Computed values

LiMgAlO3 (Imm2) by DFT (PBEsol) => enthalpy of formation -2.79 eV atom⁻¹
Ir₄N (No. 221) by vdW-DF-cx => enthalpy of formation 0.68 eV atom⁻¹
Te3SeO8 (C2) by r2SCAN+D3(BJ)-ATM (remark: doubtful: it includes the strain energy of another functional's geometry) => enthalpy of formation -0.98 eV atom⁻¹
SnPtNb₆ (No. 200) by HSE06 hybrid DFT => enthalpy of formation -0.33 eV atom⁻¹
AgYSrS₃ (No. 63) by PET-OMat-S (machine-learned potential) => enthalpy of formation -1.62 eV atom⁻¹
GaZnAuSr (No. 160) by HSE06 hybrid DFT => enthalpy of formation -0.46 eV atom⁻¹
Ga₃Y₄Si (No. 8) by HSE06 hybrid DFT => enthalpy of formation -0.82 eV atom⁻¹
SnCd₂Se₂S₂ (No. 42) by WC (remark: doubtful: it includes the strain energy of another functional's geometry) => enthalpy of formation -0.46 eV atom⁻¹
Ni₂Fe₃ (No. 12) by r2SCAN meta-GGA => enthalpy of formation -0.03 eV atom⁻¹
AlCuSTe (No. 24) by DFT (PBEsol) => enthalpy of formation -0.50 eV atom⁻¹
CsPSO₂ (No. 71) by DFT (PBEsol) => enthalpy of formation -1.67 eV atom⁻¹
SnSi₂Ge₃ (No. 156) by AM05 => enthalpy of formation 0.08 eV atom⁻¹
InAlCr₄B₄ (No. 12) by r2SCAN meta-GGA => enthalpy of formation -0.19 eV atom⁻¹
AlGaCuTa (No. 47) by HSE06 hybrid DFT => enthalpy of formation -0.28 eV atom⁻¹
InTa₈ (No. 139) by HSE06 hybrid DFT => enthalpy of formation -0.01 eV atom⁻¹
AlAuO₂ (No. 33) by SevenNet-0 (machine-learned potential) => enthalpy of formation -1.69 eV atom⁻¹
Cd3SSe2 (C2/m) by r2SCAN meta-GGA => enthalpy of formation -0.68 eV atom⁻¹
Y₂CaTe₃ (No. 164) by SevenNet-l3i5 (machine-learned potential) => enthalpy of formation -1.43 eV atom⁻¹
Mg2Se3S (Pm) by r2SCAN+D4 (remark: doubtful: it includes the strain energy of another functional's geometry) => enthalpy of formation -0.93 eV atom⁻¹
Ga₃Pd₂Sr (No. 191) by DFT (PBEsol) => enthalpy of formation -0.65 eV atom⁻¹
Zr2WGe2Si4 (C222) by HSE06 hybrid DFT (remark: doubtful: it includes the strain energy of another functional's geometry) => enthalpy of formation -0.42 eV atom⁻¹
Ga₃NiLa₂ (No. 25) by HSE06 hybrid DFT => enthalpy of formation -0.66 eV atom⁻¹
NbAl (Cmmm) by DFT (PBEsol) => enthalpy of formation -0.30 eV atom⁻¹
δ-Al3Ni2 (P-3m1) by HSE06 hybrid DFT => enthalpy of formation -0.68 eV atom⁻¹; vs measured: formation enthalpy = -0.585 eV/atom (298 K)